Calculated properties

Ge4SiC (space group P3m1), neutral point defect Si_Ge (site 3 of 4), 24-atom supercell, referenced to the pure elements by MACE-MPA-0 (machine-learned potential) -> E_form -0.1 eV
alpha-tin monoxide, neutral point defect V_O, -0.75% biaxial (001) strain, 32-atom supercell, O-rich conditions by vdW-DF (remark: doubtful: it includes the strain energy of another functional's geometry) -> E_form 3.7 eV
Zr2Pt3S3Se7 (space group P3m1) by vdW-DF -> N(E) within ~0.4 eV of E_F 0.135 states/eV per atom
AuIn4 (space group C2/m) by GGA-PBEsol -> N(E) within ~0.2 eV of E_F 0.394 states/eV per atom
Au2WS4 (space group P-42m) by PBE+D3(BJ) -> formation energy from the elements -0.2 eV/atom
(010)-oriented orthorhombic platinum silicide surface (space group Pnma), film thickness 5.5 Å by AM05 -> N(E) within ~0.2 eV of E_F 0.393 states/eV per atom
magnesium titanate, (0001) thin film, around 9 angstroms thick, outermost titanium swapped out for germanium by rev-vdW-DF2 -> ionization energy 7.5 eV
cesium silver indium chloride double perovskite by HSE06@PBE -> theoretical energy band gap 2.3 eV
calcite-type sodium nitrate, point defect Cd_Na, 1 out of 8 by r²SCAN (remark: doubtful: the cells may be in different spin or electronic states, so their differences needn't come from the stated change) -> theoretical widest gap in the density of states around E_F 3.135 eV, theoretical energy separation between the highest filled and lowest empty states 0.161 eV
(11-20)-oriented delafossite PtCoO2 surface, film thickness 5.6 Å by DFT-LDA -> N(E) within ~0.2 eV of E_F 0.818 states/eV per atom, DOS spin polarization near E_F -34.71 %, maximum local spin moment 1.514 μ_B
(010)-oriented CuGaAsCl surface (space group Cc), film thickness 11.8 Å by GGA-PBE -> surface energy per unit area 0.2 J/m2
In3PSbAs (space group Pmm2) by r²SCAN -> mean bond length at the Sb site for 4-fold coordination 2.807 Å
YCl3 (space group C2/m), sheet, 2 layers by HSE06@PBE -> theoretical energy band gap 6.4 eV
W5Mo (space group Cmmm), (010) surface, 6.8 Å film by r2SCAN+SOC -> N(E) within ~0.2 eV of E_F 0.833 states/eV per atom
yttrium orthoaluminate (space group R-3c) by MS2 -> hole effective mass (harmonic mean over directions) 0.951 m_e
InGa5As6 (space group P31m), (10-10) surface, 6.1 Å film by GGA-PBEsol -> ionization energy 5.4 eV